Simulation summary

[RPBE//rev-vdW-DF2] elementary step SiCl4(ads) → SiCl3(ads) + Cl(ads) on PF3-precovered (2.9 nm⁻²) δ-Ni2Si(100) with Ni termination, indexed in the b < a < c setting, cell cross-section 1.05 nm^2 (remark: the layer rearranges into a higher form than its reference, and a lower one may exist; any barrier to entering the layer is left out; the saddle is mainly another motion than the bond's breaking): saddle-point energy with respect to the gaseous reactant = 1.39 eV
[r2SCAN+rVV10] lone hydrogen adatom on monolayer WS2 (remark: not checked against measurements): adatom adsorption energy E_ads (gas-phase atom as zero, negative if bound) = -0.458 eV
[r2SCAN+rVV10//rev-vdW-DF2] the reaction CH* + O* → OH* + C* on Ir(100) (remark: the same calculation in rev-vdW-DF2 missed its lab check): ΔE‡ from the separately adsorbed reactants = 1.55 eV
[PBEsol on rescaled r2SCAN geometries] titanium disilicide (TiSi2) in Fddd, free-standing (111) nanofilm (thickness 1.24 nm), axes labelled so that a is shortest and c longest, 20-layer slab, both surfaces Si-terminated, cut plane 0.28 Å above the next Si layer, 4.4 Cl atoms/nm² in an ordered overlayer on the upper surface: density of states at the Fermi energy per conductor atom = 0.511 states/(eV atom)